DD-PBE0 predicts that an interstitial O2 molecule in amorphous InGaZnO4 of low density (4.75 g/cm³) (at a site beside a void where it rests at charge 0 as a triplet O2 molecule, with O bonded to no metal, and O bonded to no metal) (remark: a learned potential made the glass; not checked against measurements, and a related check on crystals missed; one site in one model) has an effective correlation energy U of 0.22 eV.

HISS gives a Si vacancy near the interface of SiO2 on the polar faces of 4H-SiC (model 4) (SiC side of interface 2 between C-face 4H-SiC(000-1) and SiO2, depth 3.8 Å, site with bonds to 4 C) (remark: one site in one model; the defect moves or rebonds away from this site; the same calculation in HSE06 missed its lab check) an effective correlation energy U (charge +1) of 0.78 eV, an effective correlation energy U (charge 0) of -0.20 eV and an effective correlation energy U (charge -1) of 0.70 eV.